Compound & Case & Functional & Remark & Area-normalised count of contacts from film oxygen to electrode platinum [per nm²] & Minimum distance between O in the film and Pt in the electrode [Å] & Average contact length d$_{avg}$ from oxygen in the film to platinum in the electrode [Å] & Area-normalised count of contacts from film zirconium to electrode platinum [per nm²] & Minimum distance between Zr in the film and Pt in the electrode [Å] & Average contact length d$_{avg}$ from zirconium in the film to platinum in the electrode [Å] \\
\hline
ferroelectric t-PbTiO$_3$(001) (P4mm) between (001)-oriented platinum plates with no voltage across them & 17 cation planes thick, ending in TiO2, fcc Pt strained to fit the film, abrupt single-domain model, with Zr in place of all the outermost cations at its top interface, polarized away from the top interface, at the interface that the polarization points away from & r2SCAN+rVV10 & not checked against measurements & 13.3 & 2.08 & 2.08 & 26.6 & 3.29 & 3.29 \\